DFT results

O vacancy with added 2 Cl near the interface of SiO2 on Si(001) (model 2), at a depth of 0.8 Å in the Si from interface 1 | HISS (remark: one site in one model; a metastable level in HSE06; the same calculation in HSE06 missed its lab check) | transition level above valence band of Si (+2/+1): 0.19 eV
O vacancy with added 2 H near the interface of HfO2/SiO2 on Si(001) (model 2), 0.0 Å into the silicon from its upper (001) interface with SiO2 (interface 1) | hybrid DFT (HSE06) (remark: one site in one model; a metastable level; this method missed its lab check) | transition level above valence band of Si (+2/+1): 0.51 eV